Calculated properties

| crystal | space group | system | functional | remark | result |
|---|---|---|---|---|---|
| LaIrSi₃ | I4mm | -2% biaxial strain in the (001) plane | DFT-r2SCAN | - | DOS within ~0.2 eV of EF 0.288 states/eV per atom; strain energy 10.93 meV per atom; half-trace of the in-plane stress tensor (compression negative) -4.992 GPa |
| SiTiN₂ | R3̄m | - | DFT-PBEsol | - | DOS within ~0.2 eV of EF 0.156 states/eV per atom; Fermi-surface average of vF 4.004 10⁵ m/s; modulus of rigidity (Hill average) 249.2 GPa; Young's modulus (Voigt–Reuss–Hill average) 580.5 GPa; C11 650.8 GPa; C12 137.6 GPa |
| L21 ScAu₂In | - | - | MS2 | - | DOS within ~0.2 eV of EF 0.424 states/eV per atom; Fermi-surface average of vF 7.569 10⁵ m/s |
| Ti₂CuAl | P4/mmm | - | DFT-PBE | - | DOS within ~0.2 eV of EF 0.924 states/eV per atom; Fermi-surface average of vF 2.572 10⁵ m/s |
| PbSn2 | Fm-3m | on the lattice of PtSn2 | DFT-PBEsol | doubtful | DOS within ~0.2 eV of EF 0.389 states/eV per atom |
| CsCl-type RuTi | - | - | DFT-PBEsol | - | DOS within ~0.2 eV of EF 0.262 states/eV per atom; Fermi-surface average of vF 6.898 10⁵ m/s; modulus of rigidity (Hill average) 116.9 GPa; Young's modulus (Voigt–Reuss–Hill average) 300.9 GPa; C11 452.4 GPa; C12 126.3 GPa |
| alpha-hafnium metal | - | +1% biaxial strain in the (0001) plane | DFT-PBEsol | - | DOS within ~0.2 eV of EF 0.782 states/eV per atom; Fermi-surface average of vF 4.023 10⁵ m/s; ħω_p (directional average) 4.298 eV; intraband plasma frequency ωp (E ∥ ab) 4.268 eV; c-axis Drude plasma frequency 4.357 eV; direction-averaged resistivity scaling figure of merit (ρ0λ) 13.28 10⁻¹⁶ Ω m² |
| TiZn₃ | Fm3̄m | - | DFT-PBE | - | DOS within ~0.2 eV of EF 0.470 states/eV per atom; Fermi-surface average of vF 3.575 10⁵ m/s |